{"compound": "thermal ALD of Ru on Ru(0001) from RuO4, then CH3CH2I, then H2", "system": "doses: 10 Pa for 2 s then 100 Pa for 10 s then 100 Pa for 10 s, with 5 s purges", "method": "a mean-field microkinetic model on rev-vdW-DF2 (worse than guessing on published processes)", "remark": "this model missed its lab check; no growth of Ru, with solid RuO2 favoured; that may be false, as this functional puts deposition too far uphill", "net Ru growth per cycle (100 °C) [atoms/nm²]": 0.050}